When AlAs (F-43m) with O on 6.25% of the As sites (1.4×10²¹ cm⁻³) (periodic array of neutral dopants, at the undoped r2SCAN lattice, site symmetry 3m, no spin-orbit coupling) is calculated with DFT-r2SCAN (remark: not checked against measurements), the calculated average position of the spin-minority impurity-derived gap band with respect to the valence band top is 1.83 eV, the calculated lower edge of the minority-spin impurity band in the gap relative to the VBM is 1.20 eV, the calculated top of the spin-down (minority) in-gap impurity band, referenced to the valence band top is 1.98 eV, the minority-spin in-gap impurity band filling is 0.0 %, the degree of localisation on O of the minority-spin impurity band in the gap is 12 % and the fraction of the minority-spin in-gap impurity band localized on the nearest neighbors of O is 32 %.
When HfS2 (P-3m1) with V on 11.1% of the Hf sites (1.7×10²¹ cm⁻³) (bulk layered crystal, periodic array of neutral dopants, at the undoped r2SCAN+rVV10 lattice, no spin-orbit coupling) is calculated with HSE06 on r²SCAN+rVV10 geometries (remark: not checked against measurements), the calculated average position of the spin-minority impurity-derived gap band with respect to the valence band top is 1.74 eV, the calculated lower edge of the minority-spin impurity band in the gap relative to the VBM is 1.65 eV, the calculated top of the spin-down (minority) in-gap impurity band, referenced to the valence band top is 1.87 eV, the minority-spin in-gap impurity band filling is 0.0 %, the degree of localisation on V of the minority-spin impurity band in the gap is 52 % and the fraction of the minority-spin in-gap impurity band localized on the nearest neighbors of V is 8 %.
We ran TASK on r²SCAN geometries on F-43m AlAs containing 3.4×10²⁰ cm⁻³ of Ge_Al defects (1.56% of Al sites) (periodically repeated neutral dopants, lattice constants fixed at the undoped r2SCAN values, no SOC) (remark: not checked against measurements) and found that its calculated average position of the spin-minority impurity-derived gap band with respect to the valence band top is 2.39 eV, its calculated lower edge of the minority-spin impurity band in the gap relative to the VBM is 2.15 eV, its calculated top of the spin-down (minority) in-gap impurity band, referenced to the valence band top is 2.46 eV, its minority-spin in-gap impurity band filling is 2 %, its degree of localisation on Ge of the minority-spin impurity band in the gap is 32 % and its fraction of the minority-spin in-gap impurity band localized on the nearest neighbors of Ge is 44 %.
When AlAs (F-43m) with C on 1.56% of the Al sites (3.4×10²⁰ cm⁻³) (periodic array of neutral dopants, at the undoped r2SCAN lattice, no spin-orbit coupling) is calculated with LAK on r²SCAN geometries (remark: not checked against measurements), the calculated average position of the spin-minority impurity-derived gap band with respect to the valence band top is 1.68 eV, the calculated lower edge of the minority-spin impurity band in the gap relative to the VBM is 1.39 eV, the calculated top of the spin-down (minority) in-gap impurity band, referenced to the valence band top is 1.76 eV, the minority-spin in-gap impurity band filling is 3 %, the degree of localisation on C of the minority-spin impurity band in the gap is 23 % and the fraction of the minority-spin in-gap impurity band localized on the nearest neighbors of C is 40 %.
We ran HSE06 on r²SCAN geometries on MgZnO$_{2}$ (Pmc21) with Mo replacing 12.5% of the Mg atoms, i.e. 2.6×10²¹ Mo atoms per cm³ (ordered alloy, periodic array of neutral dopants, at the undoped r2SCAN lattice, site symmetry 1, no spin-orbit coupling) (remark: not checked against measurements; the host is distorted throughout the cell; another form is close in energy, and other methods may prefer it) and found that its calculated average position of the spin-minority impurity-derived gap band with respect to the valence band top is 2.89 eV, its calculated lower edge of the minority-spin impurity band in the gap relative to the VBM is 2.46 eV, its calculated top of the spin-down (minority) in-gap impurity band, referenced to the valence band top is 3.02 eV, its minority-spin in-gap impurity band filling is 100 %, its degree of localisation on Mo of the minority-spin impurity band in the gap is 28 % and its fraction of the minority-spin in-gap impurity band localized on the nearest neighbors of Mo is 16 %.
We ran LAK on r²SCAN geometries on F-43m AlP containing 7.6×10²⁰ cm⁻³ of C_Al defects (3.12% of Al sites) (periodically repeated neutral dopants, lattice constants fixed at the undoped r2SCAN values, no SOC) (remark: not checked against measurements) and found that its calculated average position of the spin-minority impurity-derived gap band with respect to the valence band top is 2.13 eV, its calculated lower edge of the minority-spin impurity band in the gap relative to the VBM is 1.86 eV, its calculated top of the spin-down (minority) in-gap impurity band, referenced to the valence band top is 2.21 eV, its minority-spin in-gap impurity band filling is 2 %, its degree of localisation on C of the minority-spin impurity band in the gap is 22 % and its fraction of the minority-spin in-gap impurity band localized on the nearest neighbors of C is 39 %.